Within DFT (LDA), NaAsSTe (Pmm2, no. 25) (remark: doubtful: it includes the strain energy of another functional's geometry) is found to have an energy of formation of -0.35 eV/atom.
Within PET-OMat-S (machine-learned potential), WGeSi (Cm, no. 8) is found to have an energy of formation of -0.11 eV/atom.
Within DFT-PBEsol, Cu3Ga (Pmmm, no. 47) is found to have an energy of formation of -0.07 eV/atom.
Cu2AlSe2 (I4/mmm, no. 139) was studied in PET-OMat-S (machine-learned potential), where its energy of formation equals -0.04 eV/atom.
Hg8S2Se3Te3 (Pm, no. 6) was studied in PET-MAD-S 1.6 (machine-learned potential), where its energy of formation equals -0.21 eV/atom.
TaPtS2Se2 (P-3m1) was studied in revPBE (remark: doubtful: it includes the strain energy of another functional's geometry), where its energy of formation equals -0.46 eV/atom.
Within DFT-PBEsol, LaSbIn2O6 (P-3m1, no. 164) is found to have an energy of formation of -1.96 eV/atom.
Within vdW-DF2, Ni4Ag5Sn3 (P3m1, no. 156) is found to have an energy of formation of 0.20 eV/atom.